Formula & Space group & Method & Direct-transition absorption onset at α = 1 × 10⁴ cm⁻¹ [eV] & Computed onset energy in excess of the band gap Eg [eV] & Direct-transition absorption onset at α = 10 × 10⁴ cm⁻¹ [eV] & Direct optical absorption coefficient α at λ = 589 nm [per μm] & Ideal solar cell efficiency for a 0.5 μm thick absorber with direct absorption only [%] \\
\hline
Br3 Cl1 Cs2 Pt1 & No. 38 & r2SCAN+rVV10 shifted to the HSE06 gap & 4.49 & 1.35 & 4.96 & 0.00 & 0.1 \\
NaCdScF6 & P42nm & r2SCAN shifted to the HSE06 gap & 8.06 & 0.55 & 8.50 & 0.00 & 0.0 \\
Al2 O5 Sn1 & No. 63 & r2SCAN shifted to the HSE06 gap & 5.45 & 0.35 & 6.03 & 0.00 & 0.0 \\
Cl4 Cs1 Sc1 & No. 60 & r2SCAN+rVV10 shifted to the HSE06 gap & 5.71 & 0.10 & 5.79 & 0.00 & 0.0 \\
Na3Ce2(CO3)4F & P63/mmc & r2SCAN+U shifted to the HSE06 gap & 6.70 & 2.08 & 7.70 & 0.00 & 0.0 \\
Co1 H2 O2 & No. 12 & r2SCAN+U+rVV10 shifted to the HSE06 gap & 4.69 & 0.58 & 5.41 & 0.00 & 0.0 \\
Br1 F2 Ge1 K1 & No. 11 & r2SCAN+rVV10 shifted to the HSE06 gap & 4.63 & 0.08 & 4.67 & 0.00 & 0.0 \\
Br8 Cd2 Cs3 In1 & No. 164 & r2SCAN+rVV10 shifted to the HSE06 gap & 3.23 & 0.50 & 3.25 & 0.00 & 2.2 \\
NaTlBeF4 & P21/m & r2SCAN+rVV10 shifted to the HSE06 gap & 6.07 & 0.15 & 6.15 & 0.00 & 0.0 \\
CsInF4·2H2O & No. 15 & r2SCAN shifted to the HSE06 gap & 7.80 & 0.58 & 8.24 & 0.00 & 0.0 \\
O9 P3 V1 & No. 19 & r2SCAN+U shifted to the HSE06 gap & 3.54 & 0.13 & 5.61 & 0.00 & 0.9 \\
Cs1 Eu1 I3 & No. 127 & r2SCAN+rVV10 shifted to the HSE06 gap & 3.58 & 0.08 & 4.21 & 0.00 & 1.0 \\